Simulation summary

Within PET-OMAD-S (machine-learned potential), CuTa2Zr2 [I4/mmm] is found to have a bulk modulus of 128 GPa.
Within PET-OMAD-S (machine-learned potential), Ga5P4As [I-4m2] is found to have a bulk modulus of 75 GPa.
chalcopyrite GaCuSe2 (at 0.5 GPa) was studied in DFT (PBEsol), where its bulk modulus equals 73 GPa. In the lab, GaCuSe2 (chalcopyrite, I-42d) at ambient pressure shows a bulk modulus of 71 GPa.
TlK2RbI4 [P2/m] was studied in DFT (PBEsol), where its bulk modulus equals 13 GPa.